DFT results

r2SCAN+rVV10 gives a (0001)-oriented trigonal Al4Ge3SiSe4 surface [#156] a surface energy γ of 0.12 J/m^2.
r2SCAN+rVV10 predicts that cubic In5SnBi3 [#215] has an E_f of 0.03 eV/atom.
r2SCAN predicts that cubic beryllium chromite [#227] has a cell volume per atom of 8.8 Å3/atom.
r2SCAN+DMFT at 600 K with a fixed double counting, paramagnetic predicts that tetragonal YZr2NbFe8 [#115] (double counting: fixed, bands: r2scan, kelvin: 600) has a DMFT bandgap Eg in the PM phase of 0.0 eV, a largest PM-state long-lived site magnetic moment along one axis calculated with DMFT of 0.89 μ_B and a largest DMFT instantaneous local moment m_inst along the spin quantisation axis of 2.01 μ_B.
r2SCAN+U predicts that tetragonal KCuFeO2F2 [#129] has a magnetization M of 0.00 Bohr magnetons per atom.
r2SCAN+rVV10 predicts that GeSi2Te5 [C2/m] has a theoretical band gap of 0.35 eV.
DD-r2SCANH with spin-orbit coupling predicts that cubic TiGeNOF9 [#198] has an Eg^dir − Eg (DD-r2SCANH) of 0.00 eV.
r2SCAN predicts that Mn3FeNiSi5 [P212121] has a maximum atomic magnetic moment μ_max of 2.10 μ_B, a spontaneous magnetization of 0.00 T, an absolute spin polarisation at the Fermi level of 0.00 % and a FM stabilisation energy against the most favourable competing order of -10 meV per magnetic atom.
r2SCAN gives K2NiF4-type Ba2RuO4 [#139] (remark: the magnetic order is undecided) a maximum atomic magnetic moment μ_max of 1.14 μ_B, a spontaneous magnetization of 0.22 T, an absolute spin polarisation at the Fermi level of 92 % and a FM stabilisation energy against the most favourable competing order of 2 meV per magnetic atom.
r2SCAN+rVV10 predicts that orthorhombic Al3SbO6 [#36] has a magnetization M of 0.00 Bohr magnetons per atom.
the learned potential PET-MAD, at its own relaxed structure and not DFT's gives monoclinic Hf3Ge5As6 [#11] a volume V after geometry optimisation with a machine-learned force field of 20.14 Å3/atom, a MLFF-predicted E_form after MLFF relaxation of -0.357 eV/atom and a formation energy with respect to competing phases, with relaxations and energies from the same ML interatomic potential of 168 meV atom⁻¹.
r2SCAN gives CoPb [P6/mmm] a cell volume per atom of 19.3 Å3/atom.
r2SCAN predicts that trigonal SrGaSn5 [#156] has a theoretical band gap of 0.00 eV.
r2SCAN+U gives triclinic BaMnTaO5 [#2] an E_f of -2.96 eV/atom.
r2SCAN gives SrMgF4 [Cmc21] a theoretical density of 3.92 g/cm^3, a decomposition energy (negative if stable) of 18 meV atom⁻¹ and a cohesive energy of 5.19 eV/atom. Experiment gives SrMgF4 (Cmcm) a density of 3.9 g/cm³ (X-ray density, X-ray powder diffraction).
r2SCAN gives orthorhombic Fe4Os [#69] a maximum atomic magnetic moment μ_max of 2.88 μ_B, a spontaneous magnetization of 0.00 T, an absolute spin polarisation at the Fermi level of 0.00 % and a FM stabilisation energy against the most favourable competing order of -9 meV per magnetic atom.
r2SCAN predicts that cubic Mn3SnC [#221] has an E_f of -0.09 eV/atom.
r2SCAN+rVV10 predicts that monoclinic CuNiCoSnS4 [#8] has a magnetization M of 0.00 Bohr magnetons per atom.
r2SCAN+rVV10 predicts that NiSc2Se5 [P-3m1] has an E_f of -1.25 eV/atom.
derived from diffusion Monte Carlo on cohesion (with LDA's fixed nodes) and from the RPA on formation and cohesion (on r2SCAN's orbitals) predicts that CaCl2 [Pbcn] has a cohesive-energy deficit in the random-phase approximation (RPA) of 0.28 eV/atom.
r2SCAN+rVV10 predicts that the (110) surface of HgBeTe2 [I-42d] has a surface energy γ of 0.39 J/m^2.
r2SCAN+U gives tetragonal Ti4O5 [#87] a bulk modulus K of 180 GPa.
r2SCAN+rVV10 gives monoclinic YCoGaTe5 [#12] a theoretical density of 6.43 g/cm^3, a decomposition energy (negative if stable) of 46 meV atom⁻¹, a cohesive energy of 3.78 eV/atom and a DOS at the Fermi level of 0.21 per eV per atom.
r2SCAN+rVV10 predicts that monoclinic MoTcBr7 [#12] has a theoretical density of 5.08 g/cm^3 and a cohesive energy of 3.19 eV/atom.